Compound & Space group & System & Theory & Remark & Surface energy per unit area [J/m^2] \\
\hline
Co2 Ge1 Sn1 & P21/c & (010)-oriented surface, film thickness 9.4 Å & DFT-HSE06 & doubtful: it includes the strain energy of another functional's geometry & 1.60 \\